Calculated properties

Mo4Ni3 in #191 was studied in EAM (force field), where its volume equals 14.2 A^3/atom.
ordered Cd0.6Mg0.4S in #119 was studied in DFT (PBEsol), where its volume equals 23.8 A^3/atom.
AuS2Cl in C2221 was studied in r2SCAN+D3(BJ), where its volume equals 24.3 A^3/atom.
Pb3ZnS4 in #123 was studied in hybrid DFT (HSE06), where its volume equals 24.7 A^3/atom.
Within DFT-LDA, HgInF5 in #63 is found to have a volume of 13.9 A^3/atom.
Within HISS, Pt6AuMn in Fm-3m (remark: not the ground state; doubtful) is found to have a volume of 15.4 A^3/atom.
Within DFT (PBEsol), MgZn6Te7 in R3m is found to have a volume of 28.6 A^3/atom.
Within PET-OMat-S (machine-learned potential), Ca2LaCu in P4mm is found to have a volume of 32.2 A^3/atom.